the gas-phase dissociative ionization e⁻ + TiCpMe → TiCp + CH3⁺ + 2 e⁻; ωB97M-V//ωB97X-D3(BJ) (remark: not checked against measurements; a ground state's spin is unsure); thermochemical threshold at 0 K: 12.79 eV
reaction BF(OH)(g) + e⁻ → BF(g) + OH⁻(g); B2GP-PLYP-D3(BJ)//ωB97X-D3(BJ) (remark: not checked against measurements); thermochemical threshold at 0 K: 2.36 eV
non-resonant production of the Ba⁺/H⁻ ion pair by electron impact on gaseous BaH; B2GP-PLYP-D3(BJ)//ωB97X-D3(BJ) (remark: not checked against measurements); thermochemical threshold at 0 K: 6.53 eV
gas-phase dissociative electron attachment e⁻ + Cu(acac)(CNMe) → Cu(acac)⁻ + CNMe, CNMe: methyl isocyanide, acac: acetylacetonato; r2SCAN-D4//ωB97X-D3(BJ) (remark: not checked against measurements); thermochemical threshold at 0 K: 1.69 eV
gas-phase dissociative electron attachment e⁻ + Ge(NMe2)4 → Ge(NMe2)3⁻ + NMe2; r2SCAN-D4//ωB97X-D3(BJ) (remark: not checked against measurements); thermochemical threshold at 0 K: 0.98 eV
the gas-phase dissociative electron attachment e⁻ + RhMeF → RhF⁻ + CH3; B2GP-PLYP-D3(BJ)//ωB97X-D3(BJ) (remark: not checked against measurements; a ground state's spin is unsure); thermochemical threshold at 0 K: 0.93 eV
gas-phase ion-pair formation e⁻ + Rh(cod) → Rh⁻ + cod⁺ + e⁻, cod: 1,5-cyclooctadiene; PBE0-D3(BJ)//ωB97X-D3(BJ) (remark: not checked against measurements; an atom's spin-orbit lowering may be too small); thermochemical threshold at 0 K: 10.25 eV
electron-induced heterolytic dissociation Mo(CO)₃(PH₃) → Mo(CO)₃⁻ + PH₃⁺ in the gas phase; ωB97M-V//ωB97X-D3(BJ) (remark: not checked against measurements); thermochemical threshold at 0 K: 9.98 eV
the gas-phase ion-pair formation e⁻ + Ir(CO)(NO) → Ir(NO)⁻ + CO⁺ + e⁻; B2GP-PLYP-D3(BJ)//ωB97X-D3(BJ) (remark: not checked against measurements); thermochemical threshold at 0 K: 15.30 eV
gas-phase electron-impact dissociative ionization ZnCl(OAc) + e⁻ → Cl⁺ + Zn(OAc) + 2e⁻; PBE0-D3(BJ)//ωB97X-D3(BJ) (remark: not checked against measurements); thermochemical threshold at 0 K: 17.35 eV
gas-phase dissociative ionization e⁻ + HfEtCl2 → HfEtCl⁺ (rearranged) + Cl + 2 e⁻; CCSD(T)//ωB97X-D3(BJ) (remark: not checked against measurements); thermochemical threshold at 0 K: 11.81 eV
gas-phase dissociative ionization e⁻ + guan → (CH3)2NCNCH(CH3)2⁺ + NiPr + 2 e⁻, parent molecule: the neutral radical of the N,N'-diisopropyl-2-dimethylamidoguanidinato ligand; B2GP-PLYP-D3(BJ)//ωB97X-D3(BJ) (remark: not checked against measurements); thermochemical threshold at 0 K: 8.42 eV
gas-phase ion-pair formation e⁻ + nPrCOOH → CH3CH2CH2CO2⁺ (as loosely held pieces) + H⁻ + e⁻, parent molecule: butyric acid; B2GP-PLYP-D3(BJ)//ωB97X-D3(BJ) (remark: not checked against measurements); thermochemical threshold at 0 K: 10.22 eV
reaction PtOBr(g) + e⁻ → PtO⁺(g) + Br(g) + 2e⁻; r2SCAN-D4//ωB97X-D3(BJ) (remark: not checked against measurements; a ground state's spin is unsure); thermochemical threshold at 0 K: 13.10 eV
gas-phase negative ion formation via e⁻ + Si(SiCl₃)Cl₂ → Si(SiCl₃)Cl⁻ + Cl; r2SCAN-D4//ωB97X-D3(BJ) (remark: not checked against measurements); thermochemical threshold at 0 K: 1.23 eV
electron ionization of gaseous BaF with loss of a neutral fluorine atom to leave Ba⁺ + 2e⁻; B2GP-PLYP-D3(BJ)//ωB97X-D3(BJ) (remark: not checked against measurements); thermochemical threshold at 0 K: 11.03 eV